wurtzite AlN (P63mc), Y on Al's site next to interstitial H, charge -1, atom: N with 3 Al at 1.82 to 1.88 Å and 1 Y at 2.18 Å, 2.2 Å from the defect; r2SCAN meta-GGA; ground-state Bader charge of N: -2.26 e; Δq_Bader(N) relative to the pristine bulk: 0.14 e
adsorbate-free β-Si3N4(0001), surface N atom (bonded to 2 Si, and to C of the adsorbate; 0.2 Å below the adsorbate-free surface's top heavy atom) beside reacted hexafluorobutadiene (split into C2F3 (on N and Si), C2F2 (on N and Si) and F (on Si)), adsorbed at an areal density of 0.67/nm²; r2SCAN on r2SCAN+rVV10 geometries (remark: the surface is metastable, as it has a lower form; other products may be lower); ground-state Bader charge of N: -1.80 e